crystal; symmetry; case; theory; remark; substitution energy [eV]
monoclinic Fe1 K1 O6 Ti2; C2/c, no. 15; point defect S_O (site 3 of 3), substituted fraction x = 1/24; r2SCAN; not the ground state; 2.92